DFT results

Calculations on glassy In₀.₇₁Ga₀.₂₉Ox with r2SCAN with HSE06's shift (remark: a learned potential made the glass) yield an index of refraction at 633 nm of 2.070.
Calculations on glassy In₀.₆₁Ga₀.₃₉Ox with r2SCAN with HSE06's shift (remark: a learned potential made the glass) yield an index of refraction at 633 nm of 2.063.
With r2SCAN with HSE06's shift, we obtain for glassy In₀.₅₉Sn₀.₂₁Zn₀.₂O₁.₅ (remark: a learned potential made the glass) an index of refraction at 633 nm of 2.136.
With r2SCAN with HSE06's shift, we obtain for amorphous B70N30 at 3.190 g/cm³ (remark: a learned potential made the glass; this method failed a lab check: refractive index) an index of refraction at 633 nm of 3.084.